With PET-OMat-S (machine-learned potential), we obtain for MgNa₂SnS₄ (No. 82) (keeping the MgNa₂SnSe₄ lattice) (remark: doubtful: it relaxed to a cell whose proportions differ from the given one's by over 8%) a shear modulus (Hill average) of 11.95 GPa, a Young's modulus (Hill average) of 28.44 GPa, an elastic constant C11 of 32.49 GPa, an elastic constant C12 of 5.09 GPa, an elastic constant C13 of 10.75 GPa and an elastic constant C33 of 20.41 GPa.

With GGA-PBEsol, we obtain for Al5N3As2 (C2) a volume of 14.3 Å³ per atom.